A neutral Te atom on P's site in H-capped GaP(001)-2×2 (one hydrogen bonded to each dimer, in-plane cell area 1.18 nm²) was studied in r2SCAN+rVV10 (remark: the dopant has lost some of that site's bonds), where its mean length of the Te atom's bonds to the host (in the top atomic layer (a threefold site next to one anion)) equals 2.61 Å.
Within r2SCAN+rVV10, a neutral Te atom on Si's site in biaxially strained H-covered Si(001)-(2×1), ε = +1.5% (2.44 nm² slab cell) (remark: includes a rearrangement of the surface) is found to have a mean tellurium–host bond length in the third atomic layer under a dimer row of 2.58 Å.